Calculations on Nb on Hf's site next to interstitial H in monoclinic HfO2 (space group P21/c) (net spin 0 μB at charge +2 and 1 μB at charge +1, in a metastable form at charge +1) with DD-r²SCAN (remark: the pair isn't bound at some charges; the host also self-traps holes; such values missed their lab check) yield a vertical emission energy for recombination of a valence band hole with the defect in charge state +1 of 2.97 eV and an E_abs for hole photoemission to the valence band from q = +2 (vertical) of 4.90 eV.